According to PBE, the (0 0 1) face of α-MoGe$_2$ (film thickness 4.3 Å) has a WF of 4.14 eV.

According to PBEsol, the (1 1 0) face of CoTi (space group Pm$\bar{3}$m) (film thickness 12.5 Å) (remark: doubtful) has a WF of 4.17 eV.

At the PBE level, F replacing S in a sheet of SnSSe (8.33% F substitution) (remark: doubtful) shows a WF of 5.19 eV.

According to LDA, an ultrathin sheet of 3R-NbS$_2$ (2-layer slab) has a WF of 6.40 eV.

According to LDA, the (0 0 1) face of TiSi2-type TiGe$_2$ (film thickness 8.8 Å) has a WF of 4.19 eV.

According to rev-vdW-DF2, the (10-10) surface of AuZn (space group P63/mmc) (3.4 Å film) has a WF of 4.47 eV.

According to PBE, the (1 0 0) face of HfIrSi$_2$ (space group Pmn2$_1$) (film thickness 12.1 Å) has a WF of 4.46 eV.

At the r²SCAN level, the (11$\bar{2}$0) face of TiSi$_3$C$_4$ (space group P3m1) (film thickness 4.7 Å) shows a WF of 4.67 eV.

According to PBE, the (11-20) surface of AlNbN2 (space group R-3m) (4.3 Å film) has a WF of 3.92 eV.

At the r2SCAN+SOC level, a (110) thin film of PtGa (thickness ~10 Å, Ge replacing the outermost Ga atoms) shows a WF of 4.90 eV.

At the LDA level, the (1 1 0) face of CuIn$_4$ (space group Ccce) (film thickness 8.2 Å) shows a WF of 4.18 eV.

According to PBEsol, the (100) surface of Ag2Ti2SiGe (space group Pmn21) (5.7 Å film) has a WF of 4.34 eV.